Calculated properties

Calculations on the reaction SiH2CH3* → SiH* + CH4(g) (elimination from an adsorbed fragment; the group's CH3 leaves with one of its own H atoms) at two bonded surface atoms (Ge-SiH2CH3 and Ge-H) on otherwise H-covered Ge(110) (1.36 nm² cell) with HSE06-D3(BJ)//r2SCAN+rVV10 (remark: not checked against measurements) yield a barrier height with respect to the start of the path of 2.81 eV and a reverse reaction barrier relative to the adsorbed product state of 1.15 eV. With RPBE//r2SCAN+rVV10, we obtain for the reaction Ge2H5* → GeH* + GeH4(g) (elimination from an adsorbed fragment; the group's GeH3 leaves with one of its own H atoms) at two bonded surface atoms (Si-Ge2H5 and Si-H) on otherwise H-covered Si(110) (1.25 nm² cell) (remark: not checked against measurements) an activation energy of 1.47 eV, a reverse reaction barrier relative to the adsorbed product state of 0.26 eV and a maximum uphill energy along the full pathway through desorption, from any state to any later one of 1.47 eV. Calculations on the etch step (*O)2Si(OH)2 + H2O(g) → (*O)Si(OH)3 + *OH (H2O breaking the Si-O back bond, with a neighbouring group of the surface as the proton's relay) on amorphous SiO2 (4.1 OH/nm²) (Si site with initial Si–O bond lengths of 1.60, 1.63, 1.64 and 1.64 Å, cell area 1.45 nm²) with ωB97M-V//r2SCAN+rVV10 with a CCSD(T) cluster correction (remark: r2SCAN+rVV10 missed its lab check on barriers; a higher saddle may lie on the way; one patch of a glass that a learned potential made; one site of one small amorphous model; the surface is metastable, as it has a lower form) yield an activation barrier relative to the adsorbed state of 2.37 eV, a TS energy relative to separated reactants of 1.74 eV and a barrier height for the reverse reaction of 1.88 eV. With rev-vdW-DF2//r2SCAN+rVV10, we obtain for the reaction N-H* + BuCHCH2 → N-(BuCHCH2·H)* (BuCHCH2 = 1-hexene) on a-Si3N4 surface bearing 4.3 NH2 groups and 4.3 NH groups per nm² (1.16 nm² surface unit cell) (remark: r2SCAN+rVV10 missed its lab check on barriers; its edge-sharing tetrahedra may be unusually reactive; one patch of a glass that a learned potential made; the slab has a lower form) an activation energy from the adsorbed state of 1.97 eV and a TS energy relative to separated reactants of 1.36 eV. Calculations on the reaction SiMe3(NMe2) → SiMe3* + NMe2* (SiMe3(NMe2) = (dimethylamino)trimethylsilane) on HfO2 (amorphous, bare surface) (1.19 nm² surface unit cell) with optB88-vdW//r2SCAN+rVV10 (remark: r2SCAN+rVV10 missed its lab check on barriers; a lower path may exist; one patch of a glass that a learned potential made) yield an activation energy from the adsorbed state of 0.88 eV and a TS energy relative to separated reactants of -0.89 eV. With ωB97M-V//r2SCAN+rVV10, we obtain for the reaction O-H* + SiMe3(NMe2) → O-SiMe3* + HNMe2 (SiMe3(NMe2) = (dimethylamino)trimethylsilane) on OH-terminated amorphous Al2O3 (7.2 OH nm⁻²) (1.11 nm² surface unit cell) (remark: r2SCAN+rVV10 missed its lab check on barriers; a higher saddle may lie on the way; one patch of a glass that a learned potential made; the saddle may be that of another motion; the slab has a lower form) an activation energy from the adsorbed state of 0.87 eV and a TS energy relative to separated reactants of -0.43 eV. Calculations on the reaction Ru(C6H6)(chd) → Ru(chd)* + C6H6* (Ru(C6H6)(chd) = (benzene)(1,3-cyclohexadiene)ruthenium) at a full inhibitor layer of acetic acid (bound by AcOH → C2H3O2* + ½ H2; 5.6 per nm²), less one molecule per cell, on clean TiN(100) surface (1.78 nm² surface unit cell) with rev-vdW-DF2//r2SCAN+rVV10 (remark: not checked against measurements; from a constrained structure, not a true saddle; its electronic state is in doubt) yield an activation energy from the adsorbed state of 0.84 eV. With RPBE//r2SCAN+rVV10, we obtain for the reaction BH3(g) → BH2* + H* (dissociative adsorption) at the two atoms of one dimer (bare Ge and bare Ge) on clean Si0.5Ge0.5(001)-(2×1) surface of a layer commensurate with the silicon lattice (−2.0% in-plane strain) (surface cell area 2.36 nm²) (remark: r2SCAN+rVV10 missed its lab check on barriers; one random arrangement of the alloy) an activation barrier relative to the adsorbed state of 0.20 eV, a transition state energy with respect to the isolated reactants of -0.66 eV and a reverse activation barrier Ea(rev) of 0.12 eV. Calculations on the reaction Sn (second layer) + Si (top layer) → Sn (top layer) + Si (second layer) (direct exchange between the top two layers; the two bonded atoms swap places directly, with no adatom or vacancy to help) on clean strained-Si (001) surface (2×1, −3.0% in-plane strain) (surface cell area 2.22 nm²) with RPBE//r2SCAN+rVV10 (remark: not checked against measurements) yield an activation energy of 0.91 eV and a reverse activation barrier Ea(rev) of 1.80 eV. Calculations on the etch step HF(g) → F (on 3 Ru) + H (on 3 Ru) (HF breaking its H-F bond) on Ru (0001) surface, no adsorbates (surface unit cell of 1.01 nm²) with rev-vdW-DF2//r2SCAN+rVV10 (remark: not checked against measurements) yield an activation barrier relative to the adsorbed state of 0.36 eV, a TS energy relative to separated reactants of 0.15 eV, a barrier height for the reverse reaction of 1.06 eV and an overall barrier height, max(Ej − Ei) for state j after state i of 0.36 eV.